{"formula": "non-crystalline TiO2 with 4.1 surface OH groups per square nanometer", "case": "reaction C5H13O3Si* + H2 → C5H14O3Si + H* at a full inhibitor layer of trimethoxy(propyl)silane (bound by Si(nPr)(OMe)3 + H* → SiC5H13O2* + CH4O; 2.0 per nm²), 1.46 nm² surface unit cell", "xc": "r²SCAN+rVV10", "remark": "one patch of a glass that a learned potential made", "d(H–Ti) of the new bond in the product [Å]": 1.72}